HSE06 on r2SCAN+rVV10 geometries gives WSe2, 6 layers, stacked AbA BcB CaC BcB CaC AbA (atomic planes listed from the bottom, A/B/C for anions and a/b/c for cations) (remark: not checked against measurements) a projected weight of the lowest-energy conduction band state on layer 5 from the bottom of 12 % and a projected weight of the lowest-energy conduction band state on layer 6 from the bottom of 3 %.
HSE06 on r2SCAN+rVV10 geometries gives MoS2, 6 layers, stacking sequence AbA/BcB/CaC/AbA/BcB/AbA (atomic planes listed from the bottom, A/B/C for anions and a/b/c for cations) (remark: not checked against measurements) a projected weight of the lowest-energy conduction band state on layer 5 from the bottom of 0.00 % and a projected weight of the lowest-energy conduction band state on layer 6 from the bottom of 0.00 %.